| formula | case | theory | remark | binding-energy shift of the C 1s XPS peak relative to C attached to 3 H and one O in gaseous methyl alcohol [eV] |
|---|---|---|---|---|
| α-cristobalite SiO2(101) with OSiMe3 and OH coverages of 2.4 and 2.4 nm⁻² | C atom (in a molecule with no bond to the surface; bonded to 3 H and O) of intact adsorbed MeOH, surface coverage 0.61 nm⁻² | PBEsol ΔSCF on r²SCAN+rVV10 geometries | not checked against measurements; one of several forms of this termination | -1.32 |